Nb4Mo (I4/m)
functional: PET-OMAD-S (machine-learned potential)
lowest optical phonon at the zone centre (negative if imaginary): 136.5 cm⁻¹

CdHgZn2S4 (Cm), at 2 GPa
functional: HSE06
lowest optical phonon at the zone centre (negative if imaginary): 30.22 cm⁻¹

In2Ga2AlAs5 (I-4m2)
functional: HSE06
lowest optical phonon at the zone centre (negative if imaginary): 50.57 cm⁻¹

TaRu5Si4 (P4/mmm), -0.75% biaxial strain in the (110) plane
functional: SevenNet-0 (machine-learned potential)
lowest optical phonon at the zone centre (negative if imaginary): 47.00 cm⁻¹

Ca2Ag3 (P-3m1)
functional: HISS
lowest optical phonon at the zone centre (negative if imaginary): 60.42 cm⁻¹

TaVRu2 (P4/mmm)
functional: r2SCAN
lowest optical phonon at the zone centre (negative if imaginary): 108.1 cm⁻¹

SrLaKSSe2 (Cmcm)
functional: HSE06
lowest optical phonon at the zone centre (negative if imaginary): 36.02 cm⁻¹

HfTi2Fe3Al6 (Imm2)
functional: PET-OMat-S (machine-learned potential)
lowest optical phonon at the zone centre (negative if imaginary): 88.60 cm⁻¹

Ti2GaP (Cmcm)
functional: r2SCAN
lowest optical phonon at the zone centre (negative if imaginary): 84.67 cm⁻¹

PbSn2ZnS4 (Cm), -3% biaxial strain in the (100) plane
functional: PBEsol
lowest optical phonon at the zone centre (negative if imaginary): 49.66 cm⁻¹

MgCdPd3Si (R3m)
functional: r2SCAN
lowest optical phonon at the zone centre (negative if imaginary): -43.77 cm⁻¹

V2MoZn (P4/nmm)
functional: MACE-MPA-0 (machine-learned potential)
lowest optical phonon at the zone centre (negative if imaginary): 56.94 cm⁻¹